First-principles data

Compound & Space group & Case & Method & Result \\
\hline
tetragonal Cs$_2$MgSnTe$_4$ (cesium magnesium tin telluride) & I$\bar{4}$2m & - & PBEsol & bulk modulus B 17 GPa \\
intermetallic MoRuNi & - & (010) film, about 8 Å thick (on the ordered crystal's own axes), with Cu for the outermost Ni & r2SCAN & electronic DOS in a window of about ±0.2 eV centered on the Fermi energy 0.707 states/eV per atom \\
Y5Si3 & Fmmm & Ga substituting for Si (10-fold site), 1 in 12 & r2SCAN & a 10.71 Å; b 10.72 Å; length of lattice vector c 13.64 Å; mean distance between the dopant and its 10 nearest neighbours 3.211 Å; ΔV$_{atom}$/V$_{atom}$ 0.662 % \\
AuCu5Sn6 & P-3m1 & Sb substituting for Sn (site 2 of 3), 16.7% Sb & PBEsol & electronic DOS in a window of about ±0.4 eV centered on the Fermi energy 0.355 states/eV per atom \\